Simulation summary

Ti6MoCo5 (Immm, no. 71); BEEF-vdW; magnetization M: 0.2 μB/atom